Simulation summary

CuLiTi4 [#65], constrained to the Zr4LiCu lattice / PBEsol (remark: without LO-TO splitting) / top zone-centre optical mode: 353 cm^-1
ordered CaCdSi0.75Ge0.25 [#107] / HSE06 / calculated energy band gap: 0.0 eV